First-principles data

A neutral Ir vacancy (next to 2 Co and 10 Ir) in Ir8Co in I4/mmm (27-atom cell, Ir-rich) was studied in DFT-r2SCAN, where its formation energy equals 1.56 eV.

the Cu2V2O7(010) surface in Fdd2, No. 43 (film thickness 5.1 Å) was studied in DFT-PBEsol (remark: not the ground state; doubtful: the cell isn't fully relaxed), where its work function φ equals 6.75 eV.

Within DFT-PBEsol, YbGdCu4 in I-4m2, No. 119 (remark: 4f moments left out) is found to have a density of states N(E) averaged over approximately EF ± 0.4 eV of 0.888 states/eV per atom, a spin polarization near the Fermi level of -25.13 % and a largest local magnetic moment (spin contribution) of 6.817 μ_B.

Within SevenNet-0 (machine-learned potential), the Sr2Pb(001) surface in Pnma, No. 62 (film thickness 10.1 Å) is found to have a surface energy σ of 0.40 J m-2.